Calculated properties

compound	case	method	remark	q(EF = E_VBM), 4H-SiC [e]	q at EF = E_CBM (4H-SiC) [e]
near-interfacial C_i defect in the SiO2-on-4H-SiC(1-100) structure	5.1 Å from interface 2 in the amorphous SiO2 layer, with 1 O and 1 Si nearest neighbors at charge +2 versus 1 O and 2 Si at charge -2	TASK	one site in one model; shallow levels aren't counted; includes a wider rearrangement of the stack; the defect moves or rebonds away from this site	2	0.00